Computed values

[DFT (PBE)] As3Ge5P3Si, two-dimensional crystal: mixing energy relative to isostructural Ge2AsP and Si2AsP sheets = 5.299 meV per atom